{"formula": "ScBi2AlO6", "sg": "R3", "xc": "PBEsol", "m_e* [m0]": 1.12}
{"formula": "CaPb2Zr3O9", "sg": "P4mm", "xc": "PBEsol", "m_e* [m0]": 0.46}